Computed values

Calculations on VNi8 [I4/mmm] with LDA (VWN) yield a magnetic moment of 0.00 μB/atom.

Calculations on CoCuNi4Ru2 [No. 21] with r2SCAN yield a calculated band gap of 0.00 eV.

With PET-MAD-S 1.6 (machine-learned potential), we obtain for Ca3Ag3BiP2 [P-6] a bulk modulus of 59 GPa.

With LDA, we obtain for O4SiZn2-V (biaxially strained by +3% in the (001) plane) a calculated smallest direct gap of 2.409 eV. Experiment gives unstrained O4SiZn2 (willemite, R-3) a band gap of 5.4 eV.

Calculations on C4Cr2TaZr [No. 10] with r2SCAN (remark: not the ground state) yield a formation energy of -0.39 eV/atom.

With OFR2, we obtain for RbAuTeSe2 [C2/c] a calculated band gap of 0.90 eV.

With PET-OMAD-S (machine-learned potential), we obtain for Ru3Ni2Cu [P4mm] (-0.75% biaxial strain in the (001) plane) a volume of 12.1 Å³/atom.

With PBEsol, we obtain for CGa2GeHf4 [No. 164] a density of states within about 0.2 eV of the Fermi level of 0.605 states/eV per atom.

With PBEsol, we obtain for Ga2Sr [No. 191] a volume of 25.0 Å³/atom.

With r2SCAN+D3(BJ), we obtain for AlBiGaN [No. 31] (biaxially strained by +2.4% in the (010) plane) (remark: doubtful) an energy relative to the unstrained cell of 11.20 meV/atom.

With r2SCAN, we obtain for LaO4W [No. 15] (biaxially strained by +2% in the (010) plane) a longest distance from O to its first shell of neighbours of 2.254 Å and a strain normal to the (010) plane of -2.258 %.

With PBEsol, we obtain for AlCs3F6 [No. 87] an electron effective mass of 0.43 m_e.

Calculations on CoPd2PtSi5 [No. 156] (-1.5% uniaxial strain parallel to [0001]) with r2SCAN yield a density of states within about 0.2 eV of the Fermi level of 0.365 states/eV per atom, an energy relative to the unstrained cell of 1.301 meV/atom and a uniaxial stress, positive in tension of -1.797 GPa.

Calculations on CoGe2MnY [No. 119] with GAM yield a density of states within about 0.2 eV of the Fermi level of 0.726 states/eV per atom, a spin polarisation near the Fermi level of -18.29 % and a largest spin moment on one atom of 3.482 μB.

With rigid-ion Morse (force field), we obtain for Sc2Sn2O7 [C2/m] (remark: without LO-TO splitting) a highest zone-center phonon of 983 cm-1.

Calculations on Al3GaHg2Te8 [No. 5] with PBEsol0 yield a calculated band gap of 2.46 eV.

With r2SCAN, we obtain for MgPd2Si2Sr [No. 164] a density of states within about 0.2 eV of the Fermi level of 0.383 states/eV per atom.

With PBEsol, we obtain for CO8Si3 [No. 5] an elastic Debye temperature of 462.7 K.

With r2SCAN, we obtain for CoNbNi [No. 63] a formation energy of -0.13 eV/atom.

With MACE-MPA-0 (machine-learned potential), we obtain for La3N3Ni2P2 [No. 139] a formation energy of -1.24 eV/atom.

Calculations on F3Mn [No. 15] (parallel spins) with HSE06 yield a calculated band gap of 0.00 eV.

Calculations on Ge2NiRu2 [No. 127] (under 5 GPa pressure) with PBEsol yield a volume of 13.4 Å³/atom.

With rVV10, we obtain for Pb2Se3 [No. 166] a volume of 28.9 Å³/atom.

Calculations on ReS8TiV2 [No. 25] with HSE06+D3(BJ) yield a formation energy of -1.13 eV/atom.